Computed values

[r2SCAN on HSE06 geometries] anatase titanium dioxide in #141, Co-on-Ti substitution, charge +2, spin 3/2, about C1 symmetry, nucleus: Co with 6 O at 1.76 to 1.93 Å, part of the defect and with the most spin (remark: a lower, rearranged state exists): local spin population from Voronoi analysis = 1.077 electrons
[DD-PBE0 on HSE06 geometries] boron nitride (BN) in #216, interstitial H atom next to a Be-on-B substitution, charge -1, spin 1/2, about C3v symmetry, nucleus: Be with 1 H at 1.49 Å and 4 N at 1.64 to 1.68 Å, part of the defect, 1.49 Å from the atom with the most spin (remark: this charge is never the stable one): isotropic hyperfine coupling constant for ⁹Be = 2.38 MHz, ⁹Be anisotropic hyperfine parameter b (A∥ = a + 2b) = -1.45 MHz, e²qQ/h (⁹Be) = -0.26 MHz, local spin population from Voronoi analysis = 0.008 electrons
[HSE06] interstitial H in the HfO2/Ge(001) interface region, upper (001) Ge/HfO2 face, interface 1, 7.0 Å into Ge, bonded to 2 Ge (charge +1) or 1 Ge (charge -1) (remark: one site in one model; this method missed its lab check): isotropic part of the 73Ge hyperfine tensor at the atom with the largest spin, charge state 0 = -77.8 MHz
[r2SCAN+rVV10] OH-terminated α-cristobalite SiO2(101) with 4.9 OH nm⁻² as single silanols, reaction O-Al(iBu)2* → O-AlH(iBu)* + Me2C=CH2 (β-hydride elimination; following O-H* + Al(iBu)3 → O-Al(iBu)2* + isobutane; the grafted Al is bonded to one O and one OH of the surface), periodic cell with a 1.63 nm² cross section: vacuum-aligned highest occupied eigenvalue of the initial slab = -5.92 eV, vacuum-aligned lowest empty level of the slab before the surface reaction = -1.65 eV, transition-state shift in the cell's outward dipole with respect to the surface before the reaction step = 0.58 e Å
[r2SCAN+rVV10] Ca-deficient perovskite CaTiO3 with 1 Ca-site vacancy and 2 Ca-site Gd per 8 f.u., most stable configuration found, stress-free, Pm symmetry, pseudocubic setting (a ≤ b ≤ c) (remark: this method missed its lab check; the perovskite cell's tilts and polarity may come from its cation order; the cell is polar, so this may be a frozen ferroelectric's response): soft TO mode frequency for E ∥ a = 130 1/cm, soft-mode frequency (E ∥ b) = 108 1/cm, soft-mode frequency (E ∥ c) = 223 1/cm, proportion of the ionic dielectric response along a arising from the soft phonon = 0.15, proportion of the ionic dielectric response along b arising from the soft phonon = 0.17, soft-mode share of the c-axis lattice permittivity = 0.30
[r2SCAN] Zn substituting for Rh at the Σ5 (310)[001] symmetric tilt grain boundary in RhAl with the CsCl structure, replacing the least crowded rhodium atom, one solute atom for every 0.84 nm² (remark: not checked against measurements): impurity segregation energy with respect to a substitutional lattice site in bulk RhAl (negative if bound) = -0.96 eV
[RPBE//r2SCAN+rVV10] amorphous InGaZnO4 with 6.9 OH per nm², reaction OH* + MeOH → OMe* + H2O (surface group's replacement), 1.16 nm² cell (remark: not checked against measurements; one patch of a glass that a learned potential made; the barrier may be largely the molecule's release from another site): Ea (from the adsorbed state) = 0.87 eV, transition-state energy relative to the separated reactants = 0.69 eV, ΔE‡_rev (adsorbed products → TS) = 0.52 eV, overall barrier Eb (biggest climb from any state to a downstream state, up to and including desorption) = 0.87 eV
[transition-state theory on RPBE//r2SCAN+rVV10] bare monoclinic-phase HfO2(-111), reaction AlMe2Cl → AlMeCl* + Me* (dissociative adsorption), periodic cell with a 1.31 nm² cross section (remark: r2SCAN+rVV10 missed its lab check on barriers; a higher saddle may lie on the way; other bonds change too): log10 surface reaction rate constant (s⁻¹, from the adsorbed state, 100 °C) = 1.3, log10 surface reaction rate constant (s⁻¹, from the adsorbed state, 200 °C) = 3.7, log10 surface reaction rate constant (s⁻¹, from the adsorbed state, 300 °C) = 5.3, log10 surface reaction rate constant (s⁻¹, from the adsorbed state, 400 °C) = 6.4
[HISS] N substituting for O, with H added, near the a-SiO2/a-InGaZnO4 interface, distance from interface 2 into the amorphous InGaZnO4: 1.1 Å (remark: one site in one model; shallow levels aren't counted; the passivant doesn't stay bonded at the defect; includes a wider rearrangement of the stack; a more oxidized form may be more stable; a charge that is stable in HSE06 wasn't tried in r2SCAN; its depth differs with its charge): equilibrium trap charge state with EF at Ev of a-InGaZnO4 = 6 e, equilibrium charge state at EF = EC in a-InGaZnO4 = 0.00 e
[r2SCAN with a full core hole] amorphous mixed oxide of indium, gallium and zinc in the atomic proportions 1:3:2, O atom (of a hydroxyl; neighbours Zn at 2.07 Å (which has 4 O), In at 2.12 Å (5 O); H at 0.974 Å; 0.97 Å from the defect) at interstitial H (charge +1; as a hydroxyl; nearest metals Zn at 2.4 Å, Zn at 2.5 Å, In at 2.6 Å, Ga at 2.6 Å and In at 2.7 Å), broadening of 1 eV, energy axis shifted so the ZnO peak matches experiment (remark: not checked against measurements; a learned potential made the glass): peak absorption cross section at the oxygen K edge (1st peak out of 2) = 1.38 Mb, σ_abs at O K-edge peak 2 of 2 = 1.31 Mb
[LC-ωPBE-D3(BJ)/SMD//B3LYP-D4 with no outer waters] aqueous conversion of [Ce(H2P2O7)(H2O)7]⁺ (capped square antiprismatic, doublet, ligand bound by 2 phosphoryl O, protonated at phosphoryl O ×2) to [Ce(H2P2O7)(H2O)7]⁺ (dodecahedral, doublet, ligand bound by 1 phosphoryl O, protonated at phosphoryl O ×2), ligand, in any protonation state: pyrophosphate (remark: not checked against measurements): ΔG⦵ at 25 °C = 7.8 kJ mol⁻¹
[ωB97M-V/SMD//B3LYP-D4 with no outer waters and a literature proton hydration energy] the aqueous equilibrium [Ru(C2H4NO2)(H2O)4]⁺ ⇌ [Ru(C2H4NO2)(OH)(H2O)3] + H⁺, ligand, in any protonation state: glycinate (remark: this method missed its lab check; the method's mean absolute error on like measurements is 4.1 log units): acidity constant pK_a at 25 °C = 10.8, ΔrG⦵(25 °C) = 61.5 kJ mol⁻¹
[HISS + transition-state theory with a kT/h prefactor] a Ga dangling bond (backed by three As) near the interface of Al2O3 on In0.5Ga0.5As(110), 1.2 Å into the In0.5Ga0.5As from interface 1, the upper (110) face of In0.5Ga0.5As against Al2O3, total charge 0, reaction: Ga-H + H2O → Ga-OH + H2 (remark: one path at one site in one model; the products have a lower arrangement; not checked against measurements): common logarithm of the zero-point-corrected back-reaction rate in s⁻¹ at 125 °C = 1.6, common logarithm of the zero-point-corrected back-reaction rate in s⁻¹ at 400 °C = 6.4
[DD-r2SCAN] cubic yttrium oxide, F-on-O substitution next to an Al-on-Y substitution, most stable configuration of each charge state (remark: its two charges lie on unlike sites or axes; not checked against measurements): acceptor ionization energy (0/-1) = 6.07 eV, rate of change with pressure of ET − EV for the (0/-1) level = 76 meV/GPa, pressure coefficient of EC − ε(0/-1) = -47 meV/GPa
[LAK on r2SCAN geometries] amorphous oxide of In and Ga in the atomic ratio 3:1, O atom (neighbours Ga at 1.97 Å (which has 5 O), In at 2.24 Å (4 O), In at 2.24 Å (6 O), In at 2.28 Å (5 O); 2.61 Å from the defect) at an O vacancy (charge 0; the missing O was bonded to 3 In and 1 Ga; nearest metals In at 1.7 Å, In at 2.0 Å, Ga at 2.4 Å, In at 2.7 Å and In at 3.6 Å) (remark: such values missed their lab check; a learned potential made the glass): NQCC C_Q for ¹⁷O = -1.32 MHz, asymmetry parameter of the nuclear quadrupole interaction = 0.84
[LAK on r2SCAN geometries] Zn2SnO4 (P4122) with Hf/(Hf+Zn) = 3.12% (7.7×10²⁰ cm⁻³), r2SCAN cell dimensions of the dopant-free crystal, periodic neutral dopants on 6-coordinate sites with O ligands, spin-orbit effects excluded (remark: the same calculation in HSE06 missed its lab check): m_opt,∥c (undoped host, RBA, matched electron concentration) = 0.460 m_0, rigid-band optical mass m*_opt perpendicular to c of the undoped crystal at matched electron density = 0.470 m_0